{"formula": "CePt4In", "sg": "F-43m", "case": "-2% biaxial strain in the (001) plane", "xc": "DFT-HSE06", "remark": "doubtful: the average over energy may be far from the value at the Fermi level itself, and can even change the other way", "DOS near EF (about ±0.2 eV) [states/eV per atom]": 0.539}
{"formula": "RbPbBi", "sg": "#186", "case": "+3% (11-20) biaxial strain", "xc": "GLLB-SC", "calculated minimum vertical band gap [eV]": 0.588}
{"formula": "Ba2ZrGeO6", "sg": "P4/mmm", "xc": "DFT-HSE06", "heat of formation [eV per atom]": -2.87}
{"formula": "TaRuCoGa", "sg": "P4/nmm", "xc": "RPA@PBEsol", "remark": "doubtful: it includes the strain energy of another functional's geometry", "total energy with respect to the F-43m-ordered phase [meV/atom]": -44.52}